Crystal; Space group; System; Theory; Remark; Result
cubic Y2O3; Ia-3; Al on Y's site next to Al on Y's site, in its lowest form at each charge; DD-r2SCAN; "the supercell may bias an open shell's anisotropy; unreliable, as a carrier is only weakly bound; not checked against measurements"; "minimum dE_f/dε over defect orientations for biaxial tensile strain in the (001) plane, q = -1, EF at the VBM 165 meV/%; maximum dE_f/dε over defect orientations for biaxial tensile strain in the (001) plane, q = -1, EF at the VBM 261 meV/%; strain derivative of the defect formation energy for uniaxial stress along [110] (tensile strain positive), charge state -1, EF at the VBM, minimum over defect orientations 18 meV/%; formation energy change per unit tensile strain under [110] uniaxial stress, highest value over orientations, q = -1, EF at the valence band maximum 157 meV/%"
monoclinic HfO₂; -; W dopant on a Hf site next to a Sr dopant on a Hf site, ground-state structure at each charge state q; r²SCAN; "the supercell may bias an open shell's anisotropy; not checked against measurements"; "change in formation energy per unit tensile biaxial strain in the (001) plane for charge state -1 with the Fermi level at the valence band maximum -209 meV/%; formation energy change per unit tensile strain under [100] uniaxial stress, q = -1, EF at the valence band maximum -103 meV/%"
alpha-quartz SiO2; P3221; Mg on Si's site next to interstitial Li, in its lowest form at each charge; DD-r2SCAN; "the supercell may bias an open shell's anisotropy; not checked against measurements"; "dE_f/dε for biaxial strain in the (001) plane, tension positive, q = 0 -118 meV/%; strain sensitivity of the defect formation energy under [100] uniaxial tensile stress, signed minimum over orientations (q = 0) -77 meV/%; dE_f/dε for uniaxial stress ∥ [100] (ε > 0 in tension, q = 0, max. over orientations) -1 meV/%"